intermetallic V₂NbCo₃ (space group P4/mmm, No. 123)
functional: r2SCAN+SOC
total magnetic moment per atom: 0.62 μB per atom

Mn3PtPdNi7 (space group Pmmm), at 3 GPa
functional: DFT-LDA
total magnetic moment per atom: 1.05 μB per atom

vanadium palladium silicide (VPd₅Si) (space group P4/mmm, No. 123)
functional: DFT-LDA
total magnetic moment per atom: 0.19 μB per atom

manganese monogermanide (space group P6/mmm, No. 191), ferromagnetic
functional: LDA+SOC
total magnetic moment per atom: 0.86 μB per atom
experimental value: MnGe (B20, P213): saturation moment per atom = 0.95 μB (in a saturating field, 5 K, approximate; field-induced technical saturation above about 13 T, helimagnet, magnetization curves)

yttrium manganese carbide (YMnC₂) (space group Cmcm, No. 63), up-up-down-down spin configuration
functional: DFT-LDA
total magnetic moment per atom: 0.00 μB per atom

intermetallic Sc₄TiCd₅ (space group P4/mmm, No. 123), -0.5% equibiaxial strain in (110)
functional: r²SCAN
total magnetic moment per atom: 0.16 μB per atom

LiFeI4 (space group P2/m)
functional: HSEsol
total magnetic moment per atom: 0.83 μB per atom

intermetallic Pt₄NiHg (space group P4/mmm, No. 123)
functional: r²SCAN
total magnetic moment per atom: 0.30 μB per atom